Relaxed structures from a DFT study of an adlayer of CO on Si/Ti-terminated Ti5Si3(0001)

They can include metastable forms and reference structures, such as a clean host or a free molecule. Learned potentials proposed many of the starting structures, and made any amorphous part.

A slab (C19O19Si36Ti54, net moment 1.2 μB), relaxed in rev-vdW-DF2 with the first 48 atoms held:
128
Lattice="12.894 0 0 -6.447 11.1665 0 0 0 25" pbc="T T F"
Si 6.447 0.807 6
Si 2.525 1.458 6
Si 10.369 1.458 6
Ti 0 1.858 6
Ti 4.838 2.793 6
Ti 8.056 2.793 6
Si 0 4.529 6
Si 3.922 5.18 6
Si 8.972 5.18 6
Ti 6.447 5.58 6
Ti -1.609 6.515 6
Ti 1.609 6.515 6
Si 6.447 8.251 6
Si -2.525 8.902 6
Si 2.525 8.902 6
Ti 0 9.303 6
Ti -4.838 10.237 6
Ti 4.838 10.237 6
Ti 4.298 0 7.276
Ti 8.596 0 7.276
Ti -2.149 3.722 7.276
Ti 2.149 3.722 7.276
Ti -4.298 7.444 7.276
Ti 4.298 7.444 7.276
Ti 1.609 0.929 8.552
Ti 11.285 0.929 8.552
Ti 6.447 1.864 8.552
Si 3.922 2.264 8.552
Si 8.972 2.264 8.552
Si 0 2.915 8.552
Ti 4.838 4.651 8.552
Ti 8.056 4.651 8.552
Ti 0 5.586 8.552
Si -2.525 5.987 8.552
Si 2.525 5.987 8.552
Si 6.447 6.637 8.552
Ti -1.609 8.373 8.552
Ti 1.609 8.373 8.552
Ti 6.447 9.308 8.552
Si -3.922 9.709 8.552
Si 3.922 9.709 8.552
Si 0 10.36 8.552
Ti 4.298 0 9.829
Ti 8.596 0 9.829
Ti -2.149 3.722 9.829
Ti 2.149 3.722 9.829
Ti -4.298 7.444 9.829
Ti 4.298 7.444 9.829
Si 6.461 0.717 11.135
Si 2.601 1.501 11.112
Si 10.296 1.49 11.109
Ti -0.001 1.771 11.139
Ti 4.905 2.822 11.123
Si -0.001 4.432 11.098
Si 3.846 5.222 11.129
Ti 6.455 5.52 11.121
Ti -1.571 6.528 11.132
Ti 1.549 6.547 11.138
Si 6.463 8.178 11.102
Si -2.606 8.938 11.089
Si 2.615 8.95 11.111
Ti 0.002 9.256 11.144
Ti -4.902 10.292 11.085
Ti 4.921 10.291 11.095
Ti 7.995 2.833 11.17
Si 9.041 5.238 11.155
C -0.005 0.008 12.223
C 6.436 3.714 12.234
Ti 4.324 0.002 12.405
Ti 2.147 3.699 12.432
Ti 10.74 3.678 12.414
Ti 4.341 7.462 12.43
Ti 2.164 11.159 12.445
C 0.001 7.459 12.452
Ti -4.306 7.48 12.582
Si 2.669 5.898 13.44
Si -3.818 9.751 13.437
Si 3.782 2.177 13.524
Si 9.105 2.181 13.548
Si -0.004 3.025 13.506
Si -2.651 5.848 13.46
Si 6.405 6.73 13.537
Ti -1.622 8.453 13.508
Si 3.875 9.683 13.515
Si 0.007 10.503 13.549
Ti 4.96 4.521 13.613
Ti -0.017 5.545 13.637
Ti 1.718 8.396 13.639
Ti 6.425 9.526 13.615
Ti 1.49 0.839 13.731
Ti 6.429 1.968 13.736
Ti 11.413 0.874 13.773
Ti 7.861 4.563 13.768
O 0.003 7.482 13.999
C -4.065 7.673 14.598
O 6.362 3.676 14.752
O 6.457 11.128 14.754
C 2.931 7.619 15.103
C 5.174 1.415 15.323
C -1.347 5.633 15.274
C 7.573 1.44 15.392
C 1.698 2.079 15.384
C 11.633 2.177 15.395
C 1.035 5.287 15.397
C 1.359 9.393 15.428
C -4.175 10.931 15.362
C 8.919 3.983 15.461
C 7.189 5.651 15.486
C -1.591 9.099 15.522
C 4.087 11.155 15.463
C 6.098 8.806 15.647
C 4.243 4.485 15.664
O -3.974 7.707 15.777
O 3.502 7.364 16.09
O 4.715 1.163 16.355
O 1.834 2.56 16.423
O -1.153 2.676 16.431
O -1.729 5.753 16.368
O -4.01 10.532 16.436
O 7.98 1.24 16.453
O 9.298 3.779 16.528
O 1.396 5.243 16.492
O 1.256 9.717 16.53
O 3.825 10.801 16.527
O 6.872 5.915 16.564
O -1.535 9.367 16.633
O 4.061 4.382 16.783
O 5.981 8.613 16.764

A slab (C19O19Si36Ti54, net moment 1.2 μB), relaxed in rev-vdW-DF2 with the first 48 atoms held:
128
Lattice="12.894 0 0 -6.447 11.1665 0 0 0 25" pbc="T T F"
Si 6.447 0.807 6
Si 2.525 1.458 6
Si 10.369 1.458 6
Ti 0 1.858 6
Ti 4.838 2.793 6
Ti 8.056 2.793 6
Si 0 4.529 6
Si 3.922 5.18 6
Si 8.972 5.18 6
Ti 6.447 5.58 6
Ti -1.609 6.515 6
Ti 1.609 6.515 6
Si 6.447 8.251 6
Si -2.525 8.902 6
Si 2.525 8.902 6
Ti 0 9.303 6
Ti -4.838 10.237 6
Ti 4.838 10.237 6
Ti 4.298 0 7.276
Ti 8.596 0 7.276
Ti -2.149 3.722 7.276
Ti 2.149 3.722 7.276
Ti -4.298 7.444 7.276
Ti 4.298 7.444 7.276
Ti 1.609 0.929 8.552
Ti 11.285 0.929 8.552
Ti 6.447 1.864 8.552
Si 3.922 2.264 8.552
Si 8.972 2.264 8.552
Si 0 2.915 8.552
Ti 4.838 4.651 8.552
Ti 8.056 4.651 8.552
Ti 0 5.586 8.552
Si -2.525 5.987 8.552
Si 2.525 5.987 8.552
Si 6.447 6.637 8.552
Ti -1.609 8.373 8.552
Ti 1.609 8.373 8.552
Ti 6.447 9.308 8.552
Si -3.922 9.709 8.552
Si 3.922 9.709 8.552
Si 0 10.36 8.552
Ti 4.298 0 9.829
Ti 8.596 0 9.829
Ti -2.149 3.722 9.829
Ti 2.149 3.722 9.829
Ti -4.298 7.444 9.829
Ti 4.298 7.444 9.829
Si 6.468 0.721 11.123
Si 2.597 1.508 11.11
Si 10.298 1.503 11.117
Ti -0.003 1.764 11.143
Ti 4.914 2.824 11.117
Si 0.001 4.441 11.069
Si 3.849 5.221 11.117
Ti 6.452 5.517 11.117
Ti -1.575 6.546 11.142
Ti 1.563 6.542 11.127
Si 6.444 8.177 11.104
Si 2.609 8.95 11.103
Si -2.628 8.951 11.138
Ti -4.927 10.302 11.059
Ti 4.909 10.287 11.127
Ti 8 2.836 11.167
Si 9.042 5.241 11.156
Ti -0.002 9.248 11.163
C 6.449 3.712 12.235
C 6.438 11.15 12.259
Ti 4.337 0.049 12.394
Ti 8.618 -0.001 12.441
Ti -2.138 3.727 12.422
Ti 2.145 3.725 12.424
Ti 4.307 7.448 12.43
C 0.001 7.441 12.452
Ti 8.545 7.481 12.525
Si -3.782 9.782 13.347
Si 3.798 2.202 13.517
Si 9.132 2.184 13.533
Si -0.003 3.016 13.487
Ti 0.019 5.528 13.491
Si -2.651 5.896 13.511
Si 2.657 5.899 13.499
Si 6.368 6.72 13.499
Si 3.852 9.663 13.523
Si 0.006 10.518 13.524
Ti 4.984 4.532 13.618
Ti 1.689 8.393 13.633
Ti 1.505 0.841 13.746
Ti -1.664 8.371 13.656
Ti 6.433 9.489 13.731
Ti 11.432 0.862 13.775
Ti 6.452 2.003 13.761
Ti 7.895 4.605 13.764
O 0.015 7.421 14.008
C -4.628 8.123 14.401
O 6.399 3.741 14.76
O 6.473 11.103 14.8
C 1.739 2.312 15.186
C -2.285 7.189 15.328
C 2.444 7.374 15.287
C 1.391 9.521 15.333
C 5.166 1.647 15.384
C -1.148 2.11 15.421
C 9.157 4.123 15.352
C -1.527 9.516 15.351
C 2.272 0.037 15.523
C 10.487 0.091 15.468
C 7.596 1.606 15.466
C 7.37 5.716 15.492
O 7.985 8.468 15.532
C 5.453 8.699 15.474
C 0.128 5.206 15.587
C 4.274 4.664 15.67
O 1.898 2.939 16.153
O 4.704 1.559 16.44
O 9.693 4.006 16.368
O -2.526 6.867 16.419
O 2.694 7.062 16.378
O -1.482 9.94 16.426
O 1.299 9.907 16.42
O 8.003 1.511 16.539
O -0.99 2.527 16.485
O 5.083 8.339 16.497
O 3.751 10.97 16.544
O 7.119 6.042 16.568
O -3.987 10.898 16.61
O 0.169 5.144 16.726
O 4.083 4.672 16.793

A slab (C19O19Si36Ti54, net moment 1 μB), relaxed in rev-vdW-DF2 with the first 48 atoms held:
128
Lattice="12.894 0 0 -6.447 11.1665 0 0 0 25" pbc="T T F"
Si 6.447 0.807 6
Si 2.525 1.458 6
Si 10.369 1.458 6
Ti 0 1.858 6
Ti 4.838 2.793 6
Ti 8.056 2.793 6
Si 0 4.529 6
Si 3.922 5.18 6
Si 8.972 5.18 6
Ti 6.447 5.58 6
Ti -1.609 6.515 6
Ti 1.609 6.515 6
Si 6.447 8.251 6
Si -2.525 8.902 6
Si 2.525 8.902 6
Ti 0 9.303 6
Ti -4.838 10.237 6
Ti 4.838 10.237 6
Ti 4.298 0 7.276
Ti 8.596 0 7.276
Ti -2.149 3.722 7.276
Ti 2.149 3.722 7.276
Ti -4.298 7.444 7.276
Ti 4.298 7.444 7.276
Ti 1.609 0.929 8.552
Ti 11.285 0.929 8.552
Ti 6.447 1.864 8.552
Si 3.922 2.264 8.552
Si 8.972 2.264 8.552
Si 0 2.915 8.552
Ti 4.838 4.651 8.552
Ti 8.056 4.651 8.552
Ti 0 5.586 8.552
Si -2.525 5.987 8.552
Si 2.525 5.987 8.552
Si 6.447 6.637 8.552
Ti -1.609 8.373 8.552
Ti 1.609 8.373 8.552
Ti 6.447 9.308 8.552
Si -3.922 9.709 8.552
Si 3.922 9.709 8.552
Si 0 10.36 8.552
Ti 4.298 0 9.829
Ti 8.596 0 9.829
Ti -2.149 3.722 9.829
Ti 2.149 3.722 9.829
Ti -4.298 7.444 9.829
Ti 4.298 7.444 9.829
Si 6.45 8.189 11.026
Si 2.6 1.502 11.132
Si 10.314 1.494 11.094
Ti 0.01 1.792 11.12
Ti 4.904 2.81 11.12
Ti 7.998 2.812 11.12
Si -0.001 4.451 11.123
Si 3.865 5.225 11.135
Si 9.03 5.227 11.139
Ti 6.448 5.481 11.062
Ti -1.546 6.563 11.129
Ti 1.544 6.561 11.129
Ti 4.928 10.285 11.114
Si 6.452 0.7 11.165
Si -2.632 8.936 11.186
Si 2.631 8.943 11.174
Ti 0.002 9.221 11.166
Ti -4.914 10.288 11.176
C 0.004 0.02 12.245
C 6.451 3.72 12.176
C -0.001 7.443 12.241
Ti 8.648 0.018 12.448
Ti 2.152 3.727 12.418
Ti 10.737 3.705 12.418
Ti 4.28 0.002 12.452
Ti 4.478 7.414 12.457
Ti 8.393 7.401 12.488
Si -2.7 5.919 13.409
Si 2.705 5.918 13.425
Si 3.795 2.216 13.541
Si 9.088 2.229 13.534
Si -0.002 3.09 13.517
Si -3.798 9.592 13.507
Si 3.823 9.631 13.492
Si 0.017 10.548 13.494
Ti 11.445 0.908 13.61
Ti 4.959 4.532 13.567
Ti 7.92 4.548 13.584
Ti 1.491 0.914 13.732
Ti 6.461 2.02 13.742
Ti 0.02 5.74 13.708
Ti -1.491 8.298 13.75
Ti 1.529 8.295 13.735
Ti 6.411 9.536 13.827
Si 6.406 6.797 14.041
O 6.432 3.834 14.668
O -0.041 0.117 14.76
O 0.027 7.46 14.752
C 2.866 7.49 15.106
C -1.173 4.913 15.188
C 7.727 1.581 15.338
C 1.241 2.232 15.338
C -2.594 7.441 15.301
C 2.517 0.241 15.402
C 5.36 1.665 15.478
C 4.12 4.384 15.51
C 1.065 5.441 15.504
C -1.297 9.491 15.456
C 1.611 9.473 15.464
C 5.103 9.499 15.484
C 11.035 1.601 15.611
C 7.467 9.022 15.561
C 8.527 4.517 15.65
C 6.268 6.511 15.853
O 3.462 7.229 16.078
O -1.606 4.534 16.196
O -3.033 7.114 16.322
O 8.177 1.411 16.393
O 1.166 2.69 16.4
O 2.877 0.02 16.474
O 4.662 9.62 16.545
O -1.2 9.908 16.524
O 1.718 9.911 16.52
O 4.995 1.59 16.567
O 3.827 4.243 16.608
O 1.38 5.419 16.606
O -5.044 8.856 16.634
O 10.94 1.849 16.721
O 8.612 4.41 16.783
O 6.226 6.295 16.983

A slab (C19O19Si36Ti54, net moment 1 μB), relaxed in rev-vdW-DF2 with the first 48 atoms held:
128
Lattice="12.894 0 0 -6.447 11.1665 0 0 0 25" pbc="T T F"
Si 6.447 0.807 6
Si 2.525 1.458 6
Si 10.369 1.458 6
Ti 0 1.858 6
Ti 4.838 2.793 6
Ti 8.056 2.793 6
Si 0 4.529 6
Si 3.922 5.18 6
Si 8.972 5.18 6
Ti 6.447 5.58 6
Ti -1.609 6.515 6
Ti 1.609 6.515 6
Si 6.447 8.251 6
Si -2.525 8.902 6
Si 2.525 8.902 6
Ti 0 9.303 6
Ti -4.838 10.237 6
Ti 4.838 10.237 6
Ti 4.298 0 7.276
Ti 8.596 0 7.276
Ti -2.149 3.722 7.276
Ti 2.149 3.722 7.276
Ti -4.298 7.444 7.276
Ti 4.298 7.444 7.276
Ti 1.609 0.929 8.552
Ti 11.285 0.929 8.552
Ti 6.447 1.864 8.552
Si 3.922 2.264 8.552
Si 8.972 2.264 8.552
Si 0 2.915 8.552
Ti 4.838 4.651 8.552
Ti 8.056 4.651 8.552
Ti 0 5.586 8.552
Si -2.525 5.987 8.552
Si 2.525 5.987 8.552
Si 6.447 6.637 8.552
Ti -1.609 8.373 8.552
Ti 1.609 8.373 8.552
Ti 6.447 9.308 8.552
Si -3.922 9.709 8.552
Si 3.922 9.709 8.552
Si 0 10.36 8.552
Ti 4.298 0 9.829
Ti 8.596 0 9.829
Ti -2.149 3.722 9.829
Ti 2.149 3.722 9.829
Ti -4.298 7.444 9.829
Ti 4.298 7.444 9.829
Si 6.456 0.729 11.107
Si 2.609 1.506 11.098
Si 10.281 1.513 11.109
Ti 0.002 1.791 11.137
Ti 4.913 2.836 11.138
Ti 7.967 2.841 11.096
Si 0 4.443 11.13
Si 3.845 5.225 11.112
Si 9.027 5.232 11.104
Ti 6.43 5.499 11.085
Ti -1.561 6.554 11.121
Ti 1.548 6.561 11.123
Si 6.456 8.164 11.09
Si 2.594 8.961 11.134
Ti -4.869 10.265 11.132
Ti 4.877 10.263 11.145
Si -2.611 8.934 11.157
Ti -0.006 9.232 11.169
C 6.442 3.715 12.222
C 0.011 7.442 12.233
Ti 4.338 0.021 12.413
Ti 8.593 0.019 12.445
Ti 2.168 3.732 12.432
Ti 10.706 3.751 12.43
Ti 4.282 7.467 12.403
C 6.432 11.16 12.452
Ti 8.566 7.421 12.582
Si 0.003 3.085 13.44
Si 6.356 6.708 13.436
Si 3.829 2.207 13.506
Si 9.016 2.238 13.518
Si -2.584 5.906 13.54
Si 2.668 5.91 13.521
Ti 6.383 9.259 13.508
Si 3.793 9.644 13.548
Si -3.739 9.67 13.46
Si 0.005 10.519 13.547
Ti 1.652 0.935 13.637
Ti 11.208 1.01 13.637
Ti 7.879 4.525 13.614
Ti 0.045 5.759 13.613
Ti 4.973 4.596 13.73
Ti 1.526 8.305 13.736
Ti 6.429 2.008 13.775
Ti -1.437 8.256 13.769
O 6.412 11.152 13.999
C 8.267 7.528 14.597
O 6.474 3.757 14.755
O 0.079 7.395 14.751
C 11.273 2.443 15.107
C 2.617 7.479 15.328
C -4.204 10.907 15.274
C 10.521 0.199 15.423
C 5.182 1.581 15.403
C 1.348 1.975 15.398
C 3.768 4.178 15.367
C 5.506 5.806 15.364
C -1.449 9.497 15.435
C 1.42 9.556 15.395
C 7.632 1.684 15.466
C -2.048 7.172 15.508
C 5.794 8.958 15.518
C 8.678 4.607 15.641
C 0.388 5.15 15.672
O 8.19 7.59 15.776
O -1.686 3.059 16.098
O 4.695 1.446 16.442
O 3.266 4.067 16.4
O 5.766 6.147 16.439
O 3.054 7.201 16.363
O -4.116 10.515 16.368
O 8.07 1.633 16.53
O 1.205 2.308 16.492
O -1.461 9.946 16.496
O 1.39 10.006 16.457
O 3.845 11.116 16.526
O -2.122 6.775 16.588
O 5.523 8.868 16.627
O 8.914 4.609 16.755
O 0.546 5.039 16.794

A slab (C19O19Si36Ti54, net moment 1 μB), relaxed in rev-vdW-DF2 with the first 48 atoms held:
128
Lattice="12.894 0 0 -6.447 11.1665 0 0 0 25" pbc="T T F"
Si 6.447 0.807 6
Si 2.525 1.458 6
Si 10.369 1.458 6
Ti 0 1.858 6
Ti 4.838 2.793 6
Ti 8.056 2.793 6
Si 0 4.529 6
Si 3.922 5.18 6
Si 8.972 5.18 6
Ti 6.447 5.58 6
Ti -1.609 6.515 6
Ti 1.609 6.515 6
Si 6.447 8.251 6
Si -2.525 8.902 6
Si 2.525 8.902 6
Ti 0 9.303 6
Ti -4.838 10.237 6
Ti 4.838 10.237 6
Ti 4.298 0 7.276
Ti 8.596 0 7.276
Ti -2.149 3.722 7.276
Ti 2.149 3.722 7.276
Ti -4.298 7.444 7.276
Ti 4.298 7.444 7.276
Ti 1.609 0.929 8.552
Ti 11.285 0.929 8.552
Ti 6.447 1.864 8.552
Si 3.922 2.264 8.552
Si 8.972 2.264 8.552
Si 0 2.915 8.552
Ti 4.838 4.651 8.552
Ti 8.056 4.651 8.552
Ti 0 5.586 8.552
Si -2.525 5.987 8.552
Si 2.525 5.987 8.552
Si 6.447 6.637 8.552
Ti -1.609 8.373 8.552
Ti 1.609 8.373 8.552
Ti 6.447 9.308 8.552
Si -3.922 9.709 8.552
Si 3.922 9.709 8.552
Si 0 10.36 8.552
Ti 4.298 0 9.829
Ti 8.596 0 9.829
Ti -2.149 3.722 9.829
Ti 2.149 3.722 9.829
Ti -4.298 7.444 9.829
Ti 4.298 7.444 9.829
Si 6.458 0.721 11.117
Si 10.292 1.491 11.126
Ti 0.005 1.78 11.146
Ti 7.991 2.825 11.115
Si -0.006 4.445 11.123
Si 3.837 5.219 11.145
Si 9.034 5.239 11.143
Ti 6.44 5.512 11.108
Ti -1.554 6.545 11.096
Ti 1.533 6.562 11.106
Si 6.476 8.177 11.109
Si -2.603 8.928 11.136
Si 2.592 8.947 11.106
Ti 0.002 9.222 11.13
Ti -4.886 10.285 11.111
Ti 4.9 10.275 11.12
Si 2.607 1.511 11.157
Ti 4.907 2.834 11.155
C 6.459 3.705 12.224
C -0.007 7.422 12.229
C 6.441 11.156 12.223
Ti 10.711 3.71 12.427
Ti 4.336 7.504 12.388
Ti 2.148 11.147 12.429
Ti -2.103 11.154 12.415
Ti 2.115 3.752 12.535
Ti 8.59 7.453 12.593
Si -0.08 3.031 13.436
Si 2.762 5.99 13.396
Si -3.761 9.688 13.449
Si 3.775 2.147 13.489
Si 9.089 2.17 13.534
Si -2.636 5.89 13.457
Si 6.403 6.763 13.464
Si 0.016 10.472 13.549
Ti 7.927 4.492 13.594
Ti -1.415 8.312 13.606
Ti 6.391 9.494 13.599
Si 3.79 9.624 13.559
Ti 6.475 1.961 13.747
Ti 5.035 4.565 13.742
Ti 1.463 0.824 13.762
Ti 11.361 0.821 13.75
Ti -0.095 5.755 13.768
Ti 1.495 8.291 13.753
C 1.632 4.432 14.344
C 8.58 7.456 14.646
O 6.497 3.694 14.75
O 6.412 11.121 14.746
O -0.004 7.425 14.755
C 5.335 1.18 15.306
C 11.262 2.193 15.31
C 7.71 1.648 15.41
O 1.246 4.856 15.434
C 5.542 5.805 15.361
C 2.619 7.559 15.354
C 1.181 9.542 15.406
C -4.18 10.882 15.362
C 4.005 11.098 15.413
C 1.339 1.927 15.546
C 4.078 3.888 15.504
C 8.637 4.516 15.635
C -1.201 5.57 15.573
C -1.726 8.86 15.677
C 6.004 8.909 15.654
O 8.577 7.458 15.823
O 4.891 0.799 16.306
O 11.163 2.767 16.31
O 5.801 6.142 16.44
O 3.112 7.292 16.364
O -4.017 10.463 16.431
O 8.143 1.565 16.478
O 1.052 9.977 16.468
O 3.702 10.776 16.481
O 1.251 2.308 16.623
O 3.749 3.644 16.575
O -1.59 5.651 16.648
O 8.808 4.467 16.761
O 5.835 8.828 16.777
O -1.721 8.995 16.808

A slab (C19O19Si36Ti54, net moment 1.2 μB), relaxed in rev-vdW-DF2 with the first 48 atoms held:
128
Lattice="12.894 0 0 -6.447 11.1665 0 0 0 25" pbc="T T F"
Si 6.447 0.807 6
Si 2.525 1.458 6
Si 10.369 1.458 6
Ti 0 1.858 6
Ti 4.838 2.793 6
Ti 8.056 2.793 6
Si 0 4.529 6
Si 3.922 5.18 6
Si 8.972 5.18 6
Ti 6.447 5.58 6
Ti -1.609 6.515 6
Ti 1.609 6.515 6
Si 6.447 8.251 6
Si -2.525 8.902 6
Si 2.525 8.902 6
Ti 0 9.303 6
Ti -4.838 10.237 6
Ti 4.838 10.237 6
Ti 4.298 0 7.276
Ti 8.596 0 7.276
Ti -2.149 3.722 7.276
Ti 2.149 3.722 7.276
Ti -4.298 7.444 7.276
Ti 4.298 7.444 7.276
Ti 1.609 0.929 8.552
Ti 11.285 0.929 8.552
Ti 6.447 1.864 8.552
Si 3.922 2.264 8.552
Si 8.972 2.264 8.552
Si 0 2.915 8.552
Ti 4.838 4.651 8.552
Ti 8.056 4.651 8.552
Ti 0 5.586 8.552
Si -2.525 5.987 8.552
Si 2.525 5.987 8.552
Si 6.447 6.637 8.552
Ti -1.609 8.373 8.552
Ti 1.609 8.373 8.552
Ti 6.447 9.308 8.552
Si -3.922 9.709 8.552
Si 3.922 9.709 8.552
Si 0 10.36 8.552
Ti 4.298 0 9.829
Ti 8.596 0 9.829
Ti -2.149 3.722 9.829
Ti 2.149 3.722 9.829
Ti -4.298 7.444 9.829
Ti 4.298 7.444 9.829
Si 6.462 0.718 11.135
Si 2.601 1.502 11.111
Si 10.296 1.49 11.108
Ti -0.001 1.771 11.139
Ti 4.906 2.822 11.122
Si -0.002 4.432 11.098
Si 3.846 5.223 11.129
Ti 6.455 5.52 11.121
Ti -1.571 6.528 11.132
Ti 1.548 6.548 11.137
Si 6.463 8.178 11.102
Si -2.606 8.938 11.089
Si 2.615 8.95 11.11
Ti 0.002 9.256 11.144
Ti -4.902 10.293 11.086
Ti 4.921 10.291 11.095
Ti 7.996 2.834 11.171
Si 9.041 5.238 11.156
C -0.005 0.009 12.222
C 6.436 3.715 12.235
Ti 4.324 0.002 12.404
Ti 2.148 3.7 12.431
Ti 10.74 3.678 12.413
Ti 4.341 7.463 12.43
Ti 2.165 11.16 12.445
C 0.001 7.46 12.451
Ti -4.306 7.481 12.582
Si 2.669 5.899 13.439
Si -3.818 9.751 13.438
Si 3.783 2.178 13.524
Si 9.106 2.181 13.549
Si -0.004 3.026 13.506
Si -2.651 5.849 13.461
Si 6.404 6.73 13.539
Ti -1.621 8.454 13.507
Si 3.876 9.683 13.516
Si 0.008 10.504 13.549
Ti 4.961 4.522 13.613
Ti -0.018 5.545 13.637
Ti 1.718 8.397 13.638
Ti 6.425 9.527 13.615
Ti 1.49 0.839 13.73
Ti 6.429 1.969 13.737
Ti 11.414 0.874 13.773
Ti 7.863 4.564 13.768
O 0.004 7.483 13.998
C -4.069 7.676 14.599
O 6.363 3.677 14.752
O 6.459 11.129 14.754
C 2.925 7.618 15.106
C 5.174 1.417 15.324
C -1.347 5.637 15.274
C 7.572 1.445 15.394
C 1.708 2.077 15.383
C -1.251 2.176 15.396
C 1.033 5.279 15.395
C 1.359 9.399 15.425
C -4.174 10.93 15.36
C 8.928 3.982 15.456
C 7.194 5.646 15.491
C -1.59 9.104 15.519
C 4.087 11.159 15.464
C 6.093 8.803 15.645
C 4.247 4.49 15.665
O -3.98 7.709 15.778
O 3.493 7.362 16.095
O 4.714 1.168 16.357
O 1.849 2.556 16.423
O -1.138 2.673 16.432
O -1.727 5.76 16.369
O -4.009 10.532 16.434
O 7.977 1.248 16.457
O 9.312 3.776 16.521
O 1.395 5.229 16.489
O 1.256 9.724 16.527
O 3.822 10.807 16.528
O 6.878 5.908 16.57
O -1.533 9.379 16.628
O 4.067 4.39 16.785
O 5.973 8.607 16.761

A slab (C21O21Si36Ti54, net moment 1 μB), relaxed in rev-vdW-DF2 with the first 48 atoms held:
132
Lattice="12.894 0 0 -6.447 11.1665 0 0 0 25" pbc="T T F"
Si 6.447 0.807 6
Si 2.525 1.458 6
Si 10.369 1.458 6
Ti 0 1.858 6
Ti 4.838 2.793 6
Ti 8.056 2.793 6
Si 0 4.529 6
Si 3.922 5.18 6
Si 8.972 5.18 6
Ti 6.447 5.58 6
Ti -1.609 6.515 6
Ti 1.609 6.515 6
Si 6.447 8.251 6
Si -2.525 8.902 6
Si 2.525 8.902 6
Ti 0 9.303 6
Ti -4.838 10.237 6
Ti 4.838 10.237 6
Ti 4.298 0 7.276
Ti 8.596 0 7.276
Ti -2.149 3.722 7.276
Ti 2.149 3.722 7.276
Ti -4.298 7.444 7.276
Ti 4.298 7.444 7.276
Ti 1.609 0.929 8.552
Ti 11.285 0.929 8.552
Ti 6.447 1.864 8.552
Si 3.922 2.264 8.552
Si 8.972 2.264 8.552
Si 0 2.915 8.552
Ti 4.838 4.651 8.552
Ti 8.056 4.651 8.552
Ti 0 5.586 8.552
Si -2.525 5.987 8.552
Si 2.525 5.987 8.552
Si 6.447 6.637 8.552
Ti -1.609 8.373 8.552
Ti 1.609 8.373 8.552
Ti 6.447 9.308 8.552
Si -3.922 9.709 8.552
Si 3.922 9.709 8.552
Si 0 10.36 8.552
Ti 4.298 0 9.829
Ti 8.596 0 9.829
Ti -2.149 3.722 9.829
Ti 2.149 3.722 9.829
Ti -4.298 7.444 9.829
Ti 4.298 7.444 9.829
Si 6.458 0.731 11.083
Si 2.599 1.502 11.116
Si 10.295 1.499 11.113
Ti 4.91 2.831 11.148
Si 0.007 4.441 11.117
Si 3.846 5.221 11.121
Si 9.048 5.229 11.139
Ti 6.452 5.502 11.135
Si 6.445 8.173 11.093
Si -2.605 8.933 11.136
Si 2.599 8.954 11.13
Ti -4.904 10.284 11.098
Ti 4.904 10.28 11.131
Ti -0.001 1.775 11.162
Ti 7.989 2.84 11.153
Ti -1.536 6.555 11.155
Ti 1.546 6.556 11.154
Ti -0.001 9.223 11.153
C 6.451 3.709 12.254
C 0.013 7.44 12.256
C 6.437 11.131 12.251
Ti 4.35 0.009 12.367
Ti 8.577 0.015 12.425
Ti -2.145 3.714 12.39
Ti 2.151 3.715 12.443
Ti 4.295 7.468 12.4
Ti 8.566 7.464 12.516
Si 6.382 6.75 13.39
Si -3.698 9.679 13.412
Si 3.765 2.151 13.487
Si 9.124 2.178 13.503
Si -0.002 3.085 13.505
Si -2.667 5.879 13.486
Si 2.691 5.893 13.499
Si 3.749 9.649 13.488
Si 0.015 10.518 13.534
Ti 1.507 0.78 13.717
Ti 11.423 0.898 13.722
Ti 6.397 1.993 13.739
Ti 4.976 4.582 13.734
Ti -0.025 5.721 13.731
Ti -1.414 8.333 13.743
Ti 1.526 8.266 13.734
Ti 7.957 4.52 13.755
Ti 6.322 9.486 13.758
C 7.975 8.071 14.314
O 6.449 3.7 14.782
O 0.017 7.439 14.785
O 6.439 11.145 14.785
C 5.393 6.024 15.192
C 4.993 1.616 15.255
C -1.07 2.22 15.297
C 8.96 3.51 15.297
C -1.368 5.331 15.288
C 2.582 7.336 15.28
C -1.12 9.71 15.294
C -4.057 10.919 15.314
C 10.349 0.467 15.429
C 1.692 1.945 15.414
O 7.566 8.455 15.408
C 7.247 1.348 15.525
C 0.918 5.107 15.476
C 8.1 5.598 15.542
C -2.453 7.879 15.511
C 1.606 9.381 15.483
C 4.036 4.203 15.557
C 5.223 9.169 15.556
O 4.548 1.462 16.319
O 5.521 6.494 16.251
O 2.948 7.059 16.346
O -0.953 2.627 16.377
O 9.3 3.205 16.365
O -1.785 5.19 16.361
O -1.063 10.143 16.37
O -3.803 10.556 16.382
O 9.983 0.372 16.514
O 1.801 2.332 16.491
O 7.467 1.128 16.628
O 1.199 4.898 16.569
O 8.179 5.951 16.628
O -2.826 7.795 16.59
O 4.846 9.105 16.632
O 1.656 9.718 16.579
O 3.762 4.137 16.666
